{"compound": "In3Al2GaS3Se3", "system": "2D sheet", "method": "r²SCAN", "remark": "doubtful: the cell and its end members may not have kept one structure", "alloy formation energy referenced to the corresponding InGaSSe and InAlSSe sheets [meV per atom]": -3.306}